formula  case  theory  remark  ¹⁷O quadrupole coupling constant (C_Q) [MHz]
InGaZnO4 in the amorphous phase  O atom (bonded to 3 In; 1.83 Å from the defect) at interstitial H (charge -1; as a hydroxyl; nearest metals Ga at 2.5 Å, In at 2.7 Å, In at 2.9 Å, In at 2.9 Å and Zn at 3.0 Å)  HSE06 on r2SCAN geometries  such values missed their lab check; a learned potential made the glass; it may ionize in a larger cell; metals trap two of the electrons, and in HSE06 such forms are almost never as stable as charge +1; includes a lasting rearrangement of the glass  4.03